Simulation summary

At the harmonic transition-state theory on r2SCAN+rVV10//rev-vdW-DF2 level, the reaction Ti(cyclo[CCHCHCHCH])(N(CH3)2)3* → Ti(N(CH3)2)3* + cyclo[CCHCHCHCH]* on Si-terminated TiSi(210) (axes b < c < a) (remark: the same calculation in rev-vdW-DF2 missed its lab check on barriers) shows a log10 k_f(200 °C) in s⁻¹ of 1.5, a log10 k_f(300 °C) in s⁻¹ of 3.3, a log10 k_f(400 °C) in s⁻¹ of 4.6 and a log10 of the reverse reaction rate per site in s⁻¹ at unit coverages and 300 °C of -0.9.

At the HSE06 level, a pair made of the gallium vacancy and beryllium substituting for gallium in wurtzite gallium mononitride (No. 186) (ground-state configuration along the migration path) (remark: the pair may not be bound; a rival form or path lies close; not checked against measurements) shows a lowest principal value of the force dipole tensor at defect charge q = -4, Fermi level at the top of the valence band (positive when it dilates the crystal) of -3.1 eV, an intermediate principal double-force moment of the defect (elastic dipole, positive = expansive), charge -4, Fermi level at the top of the valence band of -2.4 eV and a largest eigenvalue of the defect force-dipole tensor at charge -4, with the Fermi level at the valence band edge (positive when the defect expands the lattice) of 4.2 eV.

At the r2SCAN with a full core hole level, a random O atom in amorphous indium-gallium oxide (3:1 In:Ga) (defects: none) (remark: such values missed their lab check; a learned potential made the glass) shows a 1σ spread of the O K-edge absorption centroid over 32 sites of 0.26 eV, a center of gravity of the O K-edge absorption between 528 and 548 eV, averaged over the 8 sites with 2 In and 1 Ga nearest neighbors (1 eV broadening, calibrated against the experimental ZnO peak) of 538.39 eV, a centre of gravity of the oxygen K-edge absorption spectrum over 528–548 eV, with 1 eV broadening and calibration to the measured peak of ZnO, averaged across the 6 sites with 3 In as bonded neighbours of 538.12 eV, a center of gravity of the O K-edge absorption between 528 and 548 eV, averaged over the 5 sites with 3 In and 1 Ga nearest neighbors (1 eV broadening, calibrated against the experimental ZnO peak) of 538.31 eV, a centre of gravity of the oxygen K-edge absorption spectrum over 528–548 eV, with 1 eV broadening and calibration to the measured peak of ZnO, averaged across the 6 sites with 4 In as bonded neighbours of 538.29 eV and a center of gravity of the O K-edge absorption between 528 and 548 eV, averaged over the 6 sites with 1 In and 2 Ga nearest neighbors (1 eV broadening, calibrated against the experimental ZnO peak) of 538.54 eV.

According to transition-state theory with Eckart tunneling on PW6B95-D3(BJ)//ωB97X-D3(BJ), the gas-phase oxidative-addition pathway from IrCl(CO)3 + H2O to IrH(OH)Cl(CO)3 (remark: the same calculation in ωB97M-V missed its lab check on rates; may be far slower at low pressure) has a common logarithm of the high-pressure limiting rate coefficient in cm³ molecule⁻¹ s⁻¹ at 100 °C of -39.9, a common logarithm of the high-pressure limiting rate coefficient in cm³ molecule⁻¹ s⁻¹ at 200 °C of -34.4, a common logarithm of the high-pressure limiting rate coefficient in cm³ molecule⁻¹ s⁻¹ at 300 °C of -30.7 and a common logarithm of the high-pressure limiting rate coefficient in cm³ molecule⁻¹ s⁻¹ at 400 °C of -28.0.

At the r2SCAN+rVV10 level, the reaction O-H* + O-AlEt2* → (O)2AlEt* + C2H6 (later ligand exchange; following O-H* + AlEt3 → O-AlEt2* + C2H6; the grafted Al is bonded to one O and one OH of the surface) on amorphous SiO2 with 4.1×10¹⁴ OH/cm² (in-plane supercell area 1.45 nm²) (remark: this method missed its lab check on barriers; a higher saddle may lie on the way; one patch of a glass that a learned potential made) shows an activation barrier of 0.54 eV and a reverse barrier from the adsorbed products of 1.70 eV.

At the r2SCAN level, Zn migration by the vacancy mechanism in CuAl2 (I4/mcm) (on Al's site, paired with a vacancy of Al, rich limits set by the pure elements or spontaneous vacancies, ignoring other compounds) (remark: this method missed its lab check; diffusion in real samples may be far faster) shows an E_a for diffusion, equilibrium c_v, Cu-rich of 1.63 eV and an E_a for diffusion, equilibrium c_v, Al-rich of 1.87 eV.

According to a mean-field microkinetic model on optB88-vdW//rev-vdW-DF2 (worse than guessing on published processes), thermal ALD of rhodium on Rh(111) with Rh(CH2CHCH2)(CO)2 as the precursor, followed by O3 and then H2 (doses: 10 Pa for 2 s then 100 Pa for 10 s then 100 Pa for 10 s, with 5 s purges) (remark: this model missed its lab check; the model has no sink for the precursor's carbon, so any that stays limits growth; no sign that the precursor is stable; the window has gaps) has an upper temperature limit of the ALD window (scanned from 50 to 400 °C) of 225 °C.

According to PBEsol ΔSCF on HSE06 geometries, the mean line of the regular Si atoms inside the amorphous Si3N4 in a stack of model structure 2 for Si3N4 capped with SiO2 (remark: one small model of the interface) has a Si 2p peak position (binding energy, amorphous Si3N4 VBM at zero, calibrated to one experimental peak) of 101.17 eV.

According to r2SCAN-D4//ωB97X-D3(BJ), the gas-phase dissociation BCl2(OPh) → BCl(OPh) + Cl (remark: not checked against measurements) has a BDE at 0 K of 5.01 eV.

At the r2SCAN level, cleavage on the (110) plane of rhodium aluminide (RhAl) (No. 221) (interlayer spacing 2.10 Å at the cut, mixed Rh/Al termination on both faces) shows a tensile stress across the cleavage plane when rigidly opened by 0.15 Å of 17.9 GPa, a tensile stress across the cleavage plane when rigidly opened by 0.3 Å of 27.2 GPa, a tensile stress across the cleavage plane when rigidly opened by 0.45 Å of 30.6 GPa, a tensile stress across the cleavage plane when rigidly opened by 0.5 Å of 30.8 GPa, a tensile stress across the cleavage plane when rigidly opened by 0.6 Å of 30.2 GPa and a tensile stress across the cleavage plane when rigidly opened by 0.8 Å of 26.7 GPa.

At the transition-state theory on optB88-vdW//r2SCAN+rVV10 level, the reaction MoO2Cl2 → MoO2Cl* + Cl* at a full inhibitor layer of 1,2,4-triazole (bound by triazole → C2H2N3* + ½ H2; 5.6 per nm²) on clean TiN(100) (in-plane cell area 1.78 nm², pressure of the gas 10 Pa) (remark: not checked against measurements; the product can fall back, so it assumes a further step that takes 1 s; with estimated vibrations) shows a log10 of the net rate per site in s⁻¹ at 250 °C, ignoring competing reactions of -11.8, a log10 of the net rate per site in s⁻¹ at 400 °C, ignoring competing reactions of -11.8 and a log10 of the net rate per site in s⁻¹ at 550 °C, ignoring competing reactions of -12.2.

According to HSE06, a pair made of a lattice vacancy and a lattice vacancy in diamond cubic elemental silicon (charge +1, spin 1/2, about C2h symmetry, nucleus: Si with 4 Si at 2.34 to 2.38 Å, 3.86 Å from the atom with the most spin, mean of 4 alike) (remark: the ground state is unsure; not the lowest state that a search found; the isotropic part lacks core polarization) has a ²⁹Si a_iso of -18.4 MHz and an anisotropic ²⁹Si hyperfine constant b (A∥ = a + 2b) of -1.58 MHz.

According to PBE0-D3(BJ)/SMD//B3LYP-D4 with 12 explicit outer waters, the displacement of 2 H2O from [In(C2H4NO2)(H2O)4]²⁺(aq) by C2H4NO2⁻(aq) to form [In(C2H4NO2)2(H2O)2]⁺(aq) (ligand, in any protonation state: glycinate) (remark: the same calculation in ωB97M-V/SMD missed its lab check; the method's mean absolute error on like measurements is 2.2 log units) has a common logarithm of the equilibrium binding constant at 25 °C of 8.7.

At the r2SCAN+rVV10 level, the reaction O-H* + Hf(MeCp)2Me2 → O-Hf(MeCp)2Me* + CH4 (Hf(MeCp)2Me2 = dimethylbis(methylcyclopentadienyl)hafnium) on beta-Si3N4 (0001) with 6.0 OH and 6.0 NH groups per nm² (in-plane cell area 1.50 nm²) (remark: the slab has a lower form) shows a length of the Hf-O bond created by the reaction, measured in the product of 2.04 Å.

According to r2SCAN, a Zn atom (bonded to 4 O; to 3 O without the defect; 2.43 Å from the defect) at interstitial H (charge +1; as a hydroxyl; nearest metals Zn at 2.4 Å, In at 2.5 Å, Zn at 2.6 Å, Ga at 3.3 Å and Ga at 3.7 Å) in low-density amorphous structure of InGaZnO4 at 4.75 grams per cubic centimetre (remark: not checked against measurements; a learned potential made the glass; without the cell's charged background, about 0.2 eV higher per unit of positive charge; with the core hole its sign may differ) has an initial-state zinc 1s core-electron binding energy minus its mean value in the film without defects of 0.30 eV and an initial-state zinc 1s core-electron binding energy minus that of the same atom without the defect of 0.23 eV.

At the CCSD(T)//ωB97X-D3(BJ) level, H⁻ production by DEA to gas-phase CHF2CF2 with C2F4 as the neutral fragment (parent molecule: 1,1,2,2-tetrafluoroethyl radical) (remark: not checked against measurements) shows a thermodynamic threshold (T = 0 K) of 1.39 eV.

According to HSE06-D3(BJ)//r2SCAN+rVV10, the reaction O-Zr(NMe2)3* + O3 → O-Zr(NMe2)2(NMeCH2-OOOH)* (oxidant's insertion; following O-H* + Zr(NMe2)4 → O-Zr(NMe2)3* + HNMe2; the grafted Zr is bonded to two O of the surface) on monoclinic ZrO2(-111) ALD starting surface with 4.5 bridging hydroxyls (OH) per nm² (in-plane supercell area 1.33 nm²) (remark: not checked against measurements; a higher saddle may lie on the way; a lower path may exist; one determinant describes ozone poorly) has an E_TS relative to separated reactants of -0.19 eV and an activation energy for the back reaction of 2.08 eV.

At the r2SCAN level, an O atom (bonded to 4 In; 2.49 Å from the defect) at an O vacancy (charge +2; the missing O was bonded to 3 In; nearest metals In at 2.1 Å, In at 2.3 Å, In at 2.5 Å, In at 2.9 Å and In at 3.4 Å) in amorphous InGaZnO_x (In/Ga/Zn molar ratio 10/1/1) (remark: not checked against measurements; a learned potential made the glass; without the cell's charged background, about 0.2 eV higher per unit of positive charge; with the core hole its sign may differ) shows an initial-state oxygen 1s core-electron binding energy minus its mean value in the film without defects of 0.52 eV and an initial-state oxygen 1s core-electron binding energy minus that of the same atom without the defect of 0.61 eV.

According to HSE06, interstitial nitrogen in ordered Hf0.5Zr0.5O2 (No. 7) (chemically ordered alloy, most stable configuration on the diffusion path) (remark: a rival form or path lies close; not checked against measurements) has a relaxation volume for q = +3, E_F at the VBM of 10.1 Å^3 and a relaxation volume of the defect with charge +3, electron chemical potential at the CBM of 15.4 Å^3.

At the r2SCAN+rVV10 level, the band of the C-O stretch of CO bonded to Mo (the higher in wavenumber of 2 such; one mode per cell) at the reacting site after the step Mo(CO)6 → Mo(CO)5* + CO on hydroxylated monoclinic HfO2(-111), with 2.3 terminal OH and 2.3 bridging OH per nm² (1.3 nm² cell) (remark: such values missed their lab check in r2SCAN+rVV10; the product may have lower forms) shows a harmonic normal-mode frequency of 2131 cm^-1 and a harmonic wavenumber ν̃ of the deuterated analogue (D instead of H) of 2132 cm^-1.

At the r2SCAN+rVV10 level, Ti-doped polar orthorhombic Hf0.5Zr0.5O2 (Pca2₁) with Ti on 6.25% of cation sites (zero stress, single Hf15Zr15Ti2O64 SQS, lowest-energy unconstrained switching path found, 32 f.u. reversed) (remark: not checked against measurements) shows an activation barrier for ferroelectric switching of 51.5 meV per formula unit.

At the r2SCAN-D4//PBE0-D3(BJ) level, the gas-phase reaction Si(NHtBu)(NMe2)3 → Si(NH2)(NMe2)3 + Me2C=CH2 (remark: not checked against measurements) shows a Δ‡H at 298 K (one step) of 280.9 kJ/mol.

At the rev-vdW-DF2//r2SCAN+rVV10 level, WF6(ads) on freestanding ML-WS2 (coverage 0.72 × 10¹⁴ cm⁻², molecular state) (remark: not checked against measurements) shows a ΔE_ads (negative means binding) of -0.23 eV.

According to ωB97M-V//ωB97X-D3(BJ), the gas-phase dissociation GaF3(NCMe)⁺ → GaF3 + MeCN⁺ (NCMe: acetonitrile) (remark: not checked against measurements) has an E_diss at 0 K of 1.27 eV.